When NH4NiWSe4 [P1] is calculated with r²SCAN+rVV10 shifted to the HSE06 gap, the direct absorption coefficient at 589 nm is 6.5 per μm.
We ran r²SCAN with HSE06 band edges on a native Lu interstitial (Luᵢ) in Ba₃Lu₄O₉ [R3] (in the growth that favours it most) and found that its midgap formation energy is 0.64 eV.
We ran r2SCAN on LaAuGa [Pnma] and found that its EFG Vzz (Au) is 23.7 ×10²¹ V/m² and its electric field gradient asymmetry η at the gold nucleus is 0.23.
When Ba on Bi's site in Ba2Bi2O5 [P21/c] (in the growth that favours it most) is calculated with r²SCAN with HSE06 band edges (remark: further charges may be stable), the midgap formation energy is 0.50 eV.